Computed values

With PBEsol, we obtain for the band of the symmetric C-H stretch of CH2 bonded to C and Si (mixed with the C-H stretch of CH2 bonded to two C; one mode per cell) at the reacting site after the step Si-H* + Si(nPr)(OMe)3 → Si-Si(nPr)(OMe)2* + MeOH on Si(100)-(2×1), with one H on each dimer atom (1.2 nm² cell) (remark: not checked against measurements; the product may have lower forms) an infrared intensity (per cell, field normal to the surface) of 5.5 km/mol.
Calculations on the band of the antisymmetric Si-H stretch of SiH2 bonded to I and N (one mode per cell) at the reacting site after the step N-H* + SiH2I2 → N-SiH2I* + HI on β-Si3N4(0001) with 6.0 NH2 and 6.0 NH per nm² (1.5 nm² cell) with PBEsol (remark: not checked against measurements; the product may have lower forms) yield an infrared intensity (per cell, field normal to the surface) of 3.2 km/mol.
With PBEsol, we obtain for the band of the skeletal bend at CH bonded to two C and Hf (mixed with the skeletal bend at Hf bonded to five C, two N and O; bend of CH bonded to two C and Hf; the higher in wavenumber of 2 such; 2 modes per cell) at the reacting site before the step O-Hf(C5H5)(NMe2)2* → O-HfH(C5H5)(NMe2)* + MeN=CH2 (earlier: HfCp(NMe2)3 binds at O-H and loses NMe2 as HNMe2) on (101)-oriented alpha-cristobalite SiO2 with 4.9 Q3 Si-OH surface sites per nm² (1.6 nm² surface cell) (remark: not checked against measurements) an infrared intensity (per cell, field normal to the surface) of 0.8 km/mol.